Crystal, Case, Theory, Remark, ν̃_harm [cm⁻¹]
α-cristobalite SiO2(101) with 4.9 single silanols per nm², "band of the Si-O stretch of OH bonded to Hf and Si (one mode per cell) at the reacting site after the step O-HfCl(OH)2* + H2O → O-Hf(OH)3* + HCl (earlier: HfCl4 binds at O-H and loses Cl as HCl, then H2O replaces the grafted group's Cl with OH, releasing HCl (twice)), 1.6 nm² cell", DFT (PBEsol), such values missed their lab check in r2SCAN+rVV10; the product may have lower forms, 828